Relaxed structures from a DFT study of the aqueous equilibrium [Mn(H2O)6]³⁺ + H2PO4⁻ ⇌ [Mn(H2PO4)(H2O)5]²⁺ + H2O; ligand, in any protonation state: phosphate

They can include metastable forms and fragments. Learned potentials proposed many of the starting structures.

A dissolved species (12 H, 1 Mn, 9 O and 1 P atoms, charge +2, quintet), relaxed in B3LYP-D4 in a continuum of water:
23
pbc="F F F"
Mn 0.084 -0.499 -0.477
O 1.166 0.947 -0.124
P 1.133 2.108 0.909
O 1.114 1.284 2.284
O -0.266 2.832 0.795
O 2.238 3.073 0.793
O 0.292 -1.149 1.396
O 1.76 -1.74 -1.109
O -1.766 0.609 0.141
O -1.087 -2.024 -0.932
O -0.137 0.165 -2.358
H 1.013 1.804 3.102
H -1.014 2.202 0.644
H 0.554 -0.432 2.023
H -0.469 -1.619 1.783
H 2.02 -2.452 -0.501
H 1.703 -2.149 -1.989
H -2.264 0.218 0.88
H -2.414 0.759 -0.569
H -1.978 -2.026 -0.536
H -0.714 -2.918 -0.81
H -0.933 -0.117 -2.845
H -0.035 1.124 -2.5

A dissolved species (12 H, 1 Mn, 9 O and 1 P atoms, charge +2, quintet), relaxed in B3LYP-D4 in a continuum of water:
23
pbc="F F F"
Mn -0.058 -0.711 -0.128
O 1.161 0.814 -0.362
P 0.742 2.252 -0.596
O -0.269 2.337 -1.773
O 0.145 2.865 0.715
O 1.893 3.197 -1.037
O 1.17 -1.358 1.318
O -1.377 -2.205 0.31
O -1.106 -0.084 -1.48
O 1.012 -2.057 -1.456
O -1.148 0.539 1.445
H -0.769 1.454 -1.843
H -0.404 2.202 1.209
H 2.552 3.456 -0.365
H 0.797 -1.95 1.996
H 1.686 -0.677 1.786
H -1.727 -2.228 1.219
H -1.082 -3.11 0.102
H -2.036 -0.363 -1.417
H 1.413 -2.853 -1.068
H 0.538 -2.352 -2.251
H -1.023 0.233 2.36
H -2.11 0.598 1.317

A dissolved species (12 H, 1 Mn, 9 O and 1 P atoms, charge +2, quintet), relaxed in B3LYP-D4 in a continuum of water:
23
pbc="F F F"
Mn 0.397 0.567 0.067
O 0.065 -0.445 -1.435
P -0.75 -1.737 -1.725
O -0.745 -2.171 -3.13
O -2.225 -1.519 -1.203
O -0.052 -2.766 -0.713
O 2.377 1.153 -0.628
O -1.616 0.103 0.944
O -0.389 2.16 -0.869
O 1.149 -1.026 0.994
O 0.722 1.71 1.647
H -2.259 -1.014 -0.354
H -0.449 -3.654 -0.652
H 2.562 2.104 -0.7
H 3.138 0.768 -0.163
H -2.208 0.868 1.051
H -1.606 -0.35 1.805
H -1.027 1.974 -1.581
H -0.766 2.871 -0.32
H 1.045 -1.062 1.962
H 0.815 -1.878 0.621
H 0.178 1.538 2.439
H 1.646 1.804 1.943

A dissolved species (12 H, 1 Mn, 9 O and 1 P atoms, charge +2, quintet), relaxed in B3LYP-D4 in a continuum of water:
23
pbc="F F F"
Mn 0.189 -0.29 -0.651
O -0.339 1.157 0.366
P -1.213 1.236 1.645
O -2.447 0.413 1.589
O -1.584 2.747 1.875
O -0.187 0.801 2.777
O 1.893 0.693 -1.095
O -0.67 0.515 -2.497
O -1.555 -1.203 -0.314
O 1.118 -1.295 1.072
O 0.777 -1.85 -1.71
H -0.839 3.36 2.02
H -0.559 0.7 3.672
H 2.653 0.153 -1.379
H 2.219 1.302 -0.407
H -1.317 -0.044 -2.957
H -0.046 0.816 -3.178
H -1.495 -2.152 -0.104
H -2.086 -0.759 0.411
H 2.08 -1.416 1.016
H 0.96 -0.819 1.909
H 0.897 -1.712 -2.668
H 1.551 -2.352 -1.391

A dissolved species (12 H, 1 Mn, 9 O and 1 P atoms, charge +2, quintet), relaxed in B3LYP-D4 in a continuum of water:
23
pbc="F F F"
Mn 0.334 0.378 0.541
O -0.579 0.273 -1.061
P -1.635 -0.728 -1.595
O -0.733 -1.887 -2.192
O -2.389 -0.034 -2.791
O -2.617 -1.173 -0.573
O -0.457 2.365 1.022
O 1.255 -1.618 0.298
O 1.35 0.461 2.236
O 1.839 1.292 -0.431
O -1.207 -0.415 1.513
H 2.727 1.237 -0.034
H 0.938 -2.105 -0.483
H 1.528 1.35 2.596
H -0.978 -1.094 2.173
H -0.941 2.457 1.859
H 2.225 -1.631 0.237
H -1.89 -0.807 0.887
H -1.844 0.209 -3.563
H 1.934 1.067 -1.375
H 0.17 3.106 0.994
H 2.184 -0.043 2.286
H -1.213 -2.659 -2.544

A dissolved species (12 H, 1 Mn, 9 O and 1 P atoms, charge +2, quintet), relaxed in B3LYP-D4 in a continuum of water:
23
pbc="F F F"
Mn -0.22 0.215 -0.669
O -0.474 0.662 1.226
P -0.328 -0.305 2.385
O -1.214 -1.562 2.158
O 1.175 -0.692 2.581
O -0.824 0.243 3.751
O 0.663 2.006 -0.881
O -2.039 1.179 -1.378
O -1.062 -1.381 -0.416
O 0.289 -0.191 -2.598
O 1.82 -0.648 -0.076
H -0.75 -2.092 -1.002
H 2.578 -0.095 -0.334
H -1.937 1.949 -1.961
H -0.267 0.909 4.196
H -0.444 -0.438 -3.189
H 1.291 2.112 -1.619
H 2.007 -1.533 -0.433
H -1.291 -1.727 1.159
H 1.085 2.386 -0.09
H -2.703 0.608 -1.798
H 1.658 -0.746 1.712
H 0.985 -0.86 -2.726

A dissolved species (12 H, 1 Mn, 9 O and 1 P atoms, charge +2, quintet), relaxed in B3LYP-D4 in a continuum of water:
23
pbc="F F F"
Mn 0.31 0.376 0.555
O -0.639 0.344 -1.03
P -1.625 -0.705 -1.607
O -0.637 -1.808 -2.181
O -2.376 -0.039 -2.818
O -2.609 -1.219 -0.62
O -0.482 2.328 1.157
O 1.242 -1.584 0.162
O 1.348 0.383 2.233
O 1.783 1.36 -0.404
O -1.211 -0.489 1.511
H 2.671 1.337 -0.003
H 0.917 -1.993 -0.662
H 2.173 -0.136 2.259
H -0.962 -1.178 2.153
H 0.136 3.077 1.127
H 2.211 -1.579 0.088
H -1.885 -0.882 0.881
H -1.823 0.25 -3.568
H 1.891 1.142 -1.348
H -0.921 2.378 2.022
H 1.545 1.257 2.619
H -1.055 -2.618 -2.525

A dissolved species (12 H, 1 Mn, 9 O and 1 P atoms, charge +2, quintet), relaxed in B3LYP-D4 in a continuum of water:
23
pbc="F F F"
Mn 0.299 0.345 0.565
O -0.567 0.2 -1.057
P -1.558 -0.844 -1.641
O -0.722 -1.899 -2.471
O -2.492 -0.061 -2.64
O -2.374 -1.545 -0.62
O -0.602 2.3 0.99
O 1.344 -1.586 0.405
O 1.248 0.518 2.293
O 1.81 1.279 -0.375
O -1.205 -0.553 1.499
H 2.699 1.215 0.02
H 0.762 -2.361 0.334
H 2.077 0.012 2.391
H -0.952 -1.161 2.217
H -1.103 2.385 1.819
H 1.958 -1.653 -0.346
H -1.786 -1.058 0.849
H -2.055 0.426 -3.363
H 1.905 1.092 -1.326
H -0.008 3.068 0.96
H 1.417 1.421 2.62
H -0.096 -1.538 -3.125

A dissolved species with 12 outer waters (36 H, 1 Mn, 21 O and 1 P atoms, charge +2, quintet), relaxed in B3LYP-D4 in a continuum of water:
59
pbc="F F F"
Mn -0.578 -0.608 -0.513
O -1.201 0.686 0.651
P -2.594 1.252 1.041
O -3.719 0.349 0.648
O -2.746 2.665 0.385
O -2.524 1.552 2.584
O 1.152 0.423 -0.708
O -1.307 0.471 -2.299
O -2.306 -1.553 -0.51
O 0.386 -1.673 1.223
O 0.158 -2.045 -1.625
H -1.873 3.198 0.359
H -2.207 0.787 3.164
H 1.947 -0.131 -0.782
H 1.324 1.094 0.028
H -0.96 0.031 -3.105
H -0.989 1.414 -2.342
H -2.378 -2.47 -0.081
H -3.004 -0.967 -0.094
H 1.174 -2.159 0.903
H 0.713 -1.006 1.883
H 0.151 -1.835 -2.619
H 1.064 -2.332 -1.36
O -2.637 -3.844 0.662
H -2.091 -4.564 0.309
H -2.256 -3.636 1.549
O 1.439 2.128 1.258
H 1.255 1.53 2.027
H 2.324 2.496 1.407
O -0.496 3.039 -2.402
H 0.398 3.113 -2.771
H -0.425 3.392 -1.483
O -1.554 -0.356 4.07
H -1.622 -1.286 3.731
H -1.827 -0.377 5
O 0.02 -1.218 -4.067
H 0.944 -0.933 -4.32
H -0.301 -1.795 -4.777
O 3.577 -2.635 -3.091
H 4.541 -2.682 -2.994
H 3.228 -2.688 -2.178
O -1.432 -2.834 2.907
H -1.035 -3.475 3.517
H -0.695 -2.531 2.321
O 0.954 0.2 3.103
H 0.1 0.091 3.588
H 1.653 0.021 3.751
O 2.564 -0.545 -4.521
H 2.79 0.296 -4.094
H 3.003 -1.244 -3.973
O -0.466 3.842 0.224
H -0.36 4.776 0.534
H 0.216 3.297 0.684
O -0.272 6.442 1.019
H 0.521 6.893 0.689
H -0.231 6.553 1.983
O 2.513 -2.751 -0.364
H 3.232 -2.199 -0.017
H 2.743 -3.661 -0.115

A dissolved species with 12 outer waters (36 H, 1 Mn, 21 O and 1 P atoms, charge +2, quintet), relaxed in B3LYP-D4 in a continuum of water:
59
pbc="F F F"
Mn 0.32 0.126 0.202
O 0.913 1.891 -0.325
P 0.038 3.074 -0.702
O -0.909 2.668 -1.879
O -0.818 3.521 0.532
O 0.849 4.29 -1.169
O 1.61 0.249 1.754
O -0.214 -1.641 0.876
O -0.884 0.155 -1.2
O 1.985 -0.873 -0.908
O -1.237 1.199 1.611
H -1.095 1.672 -1.779
H -1.116 2.714 1.07
H 1.66 4.535 -0.525
H 1.156 0.278 2.641
H 2.237 1.028 1.686
H -0.774 -1.708 1.705
H -0.538 -2.323 0.215
H -1.698 -0.399 -1.071
H 2.509 -1.404 -0.256
H 1.675 -1.515 -1.596
H -0.923 1.088 2.536
H -2.118 0.742 1.564
O -1.014 -3.357 -0.96
H -0.997 -4.301 -0.741
H -0.332 -3.217 -1.666
O -1.703 -1.715 3.062
H -2.505 -1.296 2.663
H -1.981 -2.576 3.411
O 3.38 2.214 1.289
H 3.663 1.834 0.412
H 4.167 2.183 1.855
O -3.449 -0.331 1.512
H -4.36 -0.028 1.644
H -3.42 -0.774 0.624
O -4.842 -1.286 -2.962
H -5.447 -2.041 -3.034
H -4.424 -1.226 -3.836
O -3.039 -1.461 -0.905
H -3.678 -1.449 -1.658
H -2.51 -2.284 -0.984
O 2.766 4.739 0.369
H 2.997 3.862 0.774
H 2.508 5.312 1.109
O -0.228 -0.421 -3.797
H -0.469 -0.164 -2.872
H -1.073 -0.514 -4.262
O 0.904 -2.596 -2.726
H 0.49 -1.898 -3.301
H 1.435 -3.16 -3.308
O 3.873 1.171 -1.153
H 3.227 0.429 -1.189
H 4.739 0.759 -1.292
O 0.002 0.266 3.875
H -0.578 -0.529 3.843
H 0.131 0.494 4.808
O 3.332 -1.934 1.207
H 3.022 -2.796 1.525
H 2.786 -1.276 1.684
